DFT results

Nb on Mg's site in MgO [Fm-3m] (net spin 1 μB at charge +2 and 2 μB at charge +1) was studied in DD-r2SCAN (remark: the carrier changes its orbital on the way; such barriers missed their lab check, and real ones can be far lower), where its Marcus capture barrier (electron capture at charge +2) equals 1.35 eV and its Marcus capture barrier (hole capture at charge +1) equals 1.89 eV.
Within HISS, Al on Hf's site next to Al on Hf's site in monoclinic HfO2 [P21/c] (net spin 2 μB at charge +2 and 1 μB at charge +1) (remark: the same atoms are lower as another defect; from an extrapolated curve; such barriers missed their lab check, and real ones can be far lower) is found to have a Marcus capture barrier (electron capture at charge +2) of 2.42 eV.
Within DD-r2SCAN, a B dopant on a Ge site (BGe) in quartz-type GeO₂ (M_tot = 2 μ_B at q = +1, M_tot = 1 μ_B at q = 0, metastable state at q = +1) (remark: the same atoms are lower as another defect; the carrier changes its orbital on the way; such barriers missed their lab check, and real ones can be far lower) is found to have a Marcus capture barrier (hole capture at charge 0) of 0.00 eV.
Within HSE, a Sb dopant on a Ga site (SbGa) in 3C-GaP (N↑ − N↓ equivalent to 1 μB at q = +1 and 0 μB at q = 0) (remark: other motions may carry the capture; such barriers missed their lab check, and real ones can be far lower) is found to have a Marcus capture barrier (electron capture at charge +1) of 0.30 eV.
Within DD-r2SCAN, the B–Mg complex (BC–MgSi) in 4H-SiC (carbon and silicon sites both quasi-cubic, net magnetic moments of 2 and 1 μB for charge states +1 and 0 respectively, charge state 0 in a metastable configuration) (remark: one charge is never the lowest (negative U); such barriers missed their lab check, and real ones can be far lower) is found to have a Marcus capture barrier (electron capture at charge +1) of 0.22 eV.
Within HSE, Ga on In's site next to a vacancy of In in bixbyite In2O3 [Ia-3] (on the In site with 6 O neighbours at a mean 2.19 Å and the In site with 6 O neighbours at a mean 2.19 Å, net spin 3 μB at charge +2 and 2 μB at charge +1) (remark: the same atoms are lower as another defect; the carrier changes its orbital on the way; the host also self-traps holes; such barriers missed their lab check, and real ones can be far lower) is found to have a Marcus capture barrier (hole capture at charge +1) of 0.04 eV.
Within r²SCAN, the Mg–H complex (Mg(Hf)–Hᵢ) in ZrHfO₄ [Pc, no. 7] (M_tot = 1 μ_B at q = 0, M_tot = 0 μ_B at q = -1, metastable state at q = -1) (remark: one charge is never the lowest (negative U); from an extrapolated curve; such barriers missed their lab check, and real ones can be far lower) is found to have a Marcus capture barrier (electron capture at charge 0) of 2.46 eV.
Within DD-r2SCAN, the C–C complex (CSi–CSi) in c-Si (N↑ − N↓ equivalent to 0 μB at q = 0 and 1 μB at q = -1) (remark: the spin is unsure; may be a broken-symmetry spin state; the pair isn't bound at some charges; other motions may carry the capture; such barriers missed their lab check, and real ones can be far lower) is found to have a Marcus capture barrier (electron capture at charge 0) of 0.78 eV.
Tc on Si's site in alpha-quartz SiO2 [P3221] (net spin 2 μB at charge +1 and 1 μB at charge 0) was studied in r²SCAN (remark: the spin is unsure; such barriers missed their lab check, and real ones can be far lower), where its Marcus capture barrier (electron capture at charge +1) equals 1.45 eV, its classical capture barrier from the configuration-coordinate curves (hole capture at charge 0) equals 0.83 eV and its Marcus capture barrier (hole capture at charge 0) equals 0.57 eV.
An Al dopant on a Ti site (AlTi) in anatase (TiO₂) (N↑ − N↓ equivalent to 1 μB at q = 0 and 0 μB at q = -1) was studied in DD-r2SCAN (remark: the same atoms are lower as another defect; from an extrapolated curve; such barriers missed their lab check, and real ones can be far lower), where its Marcus capture barrier (electron capture at charge 0) equals 0.46 eV.
Within r²SCAN, the C–N complex (CGe–NGe) in alpha-Ge (M_tot = 0 μ_B at q = -1, M_tot = 1 μ_B at q = -2, metastable state at q = -1) (remark: it has rearranged away from the named sites; one charge is never the lowest (negative U); depends on the cell's size; other motions may carry the capture; such barriers missed their lab check, and real ones can be far lower) is found to have a Marcus capture barrier (hole capture at charge -2) of 0.50 eV.
Within DD-r2SCAN, the Se–H complex (Se(As)–Hᵢ) in zinc-blende GaAs [F4̄3m, no. 216] (M_tot = 0 μ_B at q = +2, M_tot = 1 μ_B at q = +1, metastable state at q = +1) (remark: one charge is never the lowest (negative U); the pair isn't bound at some charges; such barriers missed their lab check, and real ones can be far lower) is found to have a Marcus capture barrier (electron capture at charge +2) of 0.01 eV, a classical capture barrier from the configuration-coordinate curves (hole capture at charge +1) of 0.22 eV and a Marcus capture barrier (hole capture at charge +1) of 0.23 eV.
Within DD-r2SCAN, interstitial H in wurtzite BeO [P63mc] (net spin 0 μB at charge +1 and 1 μB at charge 0, in a metastable form at charge 0) (remark: one charge is never the lowest (negative U); the carrier changes its orbital on the way; such barriers missed their lab check, and real ones can be far lower) is found to have a Marcus capture barrier (electron capture at charge +1) of 0.00 eV, a classical capture barrier from the configuration-coordinate curves (hole capture at charge 0) of 2.26 eV and a Marcus capture barrier (hole capture at charge 0) of 1.50 eV.
The S–vacancy complex (SN–VGa) in wurtzite GaN (N↑ − N↓ equivalent to 2 μB at q = 0 and 1 μB at q = -1) was studied in r²SCAN (remark: such barriers missed their lab check, and real ones can be far lower), where its Marcus capture barrier (electron capture at charge 0) equals 0.53 eV.
A Ti dopant on a La site (TiLa) in A-La₂O₃ (N↑ − N↓ equivalent to 0 μB at q = +1 and 1 μB at q = 0) was studied in r²SCAN (remark: the host also self-traps holes; from an extrapolated curve; such barriers missed their lab check, and real ones can be far lower), where its Marcus capture barrier (hole capture at charge 0) equals 1.27 eV.
Within HISS, a P dopant on a Si site (PSi) in sinoite (Si₂N₂O) (N↑ − N↓ equivalent to 0 μB at q = -1 and 1 μB at q = -2) (remark: it has rearranged away from the named sites; one charge is never the lowest (negative U); one vibration describes it poorly; the carrier changes its orbital on the way; from an extrapolated curve; such barriers missed their lab check, and real ones can be far lower) is found to have a Marcus capture barrier (electron capture at charge -1) of 0.43 eV.